Crystal & Space group & Case & Method & Result \\
\hline
L10 PdHg & - & - & DFT (r2SCAN) & magnetization M 0.00 Bohr magnetons per atom \\
GaAsO3 & R-3, #148 & - & DFT (r2SCAN) & theoretical density 4.62 g cm⁻³; energy above the convex hull of competing phases 25 meV atom⁻¹; cohesive energy Ec 4.50 eV per atom \\
OsOCl2 & Immm & - & r2SCAN+rVV10 & theoretical density 6.33 g cm⁻³; energy above the convex hull of competing phases -57 meV atom⁻¹; cohesive energy Ec 4.40 eV per atom; density of states at the Fermi level 0.22 per eV per atom \\
Na4SnO3 & Cc, #9 & temperature: 1200 & PET-MAD, by classical dynamics at 300 K & linear thermal expansion coefficient at room temperature from molecular dynamics with a universal interatomic potential 25.2 ppm/K \\
Sc2Co & I4/mcm, #140 & - & DFT (r2SCAN) & incompressibility 72 GPa \\
Lu2TiO5 & P21/m, #11 & - & DFT (r2SCAN) & theoretical density 7.78 g cm⁻³; energy above the convex hull of competing phases 0 meV atom⁻¹; cohesive energy Ec 7.14 eV per atom \\
BaMn2Ge2 & I4/mmm, #139 & - & DFT-PBE & ΔEf -0.27 eV per atom \\
Zr6FeGa2 & P-62m, #189 & - & DFT (r2SCAN) & theoretical band gap 0.00 eV \\
H2SiO & P-4 & - & r2SCAN+D4 & mean atomic volume 13.1 Å3/atom \\
Y2Hf3Os3Ir2 & P4mm & - & DFT-PBE & ΔEf -0.65 eV per atom \\
Sc7Cl12 & R3, #146 & - & DFT (r2SCAN) & mean atomic volume 23.0 Å3/atom \\
BaIn2Se4 & P4/nbm & gap: HSE06, wavelength: 589, thickness: 500 & r2SCAN with independent particles and HSE06's gap & independent-particle electronic dielectric constant 5.70 \\
NaCaGaH6 & F-43m, #216 & - & hybrid DFT (HSE06) & theoretical band gap 1.76 eV \\
RbAuZrTe3 & P21/m, #11 & - & the learned potential PET-MAD, at its own relaxed structure and not DFT's & MLIP-optimized volume 32.70 Å3/atom; ML-potential formation energy at its own relaxed geometry -0.965 eV per atom; ML-predicted energy above hull at the ML-relaxed geometry -21 meV atom⁻¹ \\
MnFe3Co2 & P-3m1, #164 & - & DFT (r2SCAN) & theoretical density 8.05 g cm⁻³; cohesive energy Ec 4.55 eV per atom; density of states at the Fermi level 0.65 per eV per atom \\
KPd2Ge2 & I4/mmm, #139 & - & DFT (r2SCAN) & ΔEf -0.38 eV per atom \\